Computed values

a calculation of the electrons' pair interaction (RPA screening on LDA's bands, with Morel-Anderson retardation) run on Sc4ZrO [C2/c] finished: Coulomb repulsion μ* for phonons of 25 meV = 0.14
a calculation of the electrons' pair interaction (RPA screening on LDA's bands, with Morel-Anderson retardation) run on Sc3AsTe2 [R-3m] finished: Coulomb repulsion μ* for phonons of 25 meV = 0.14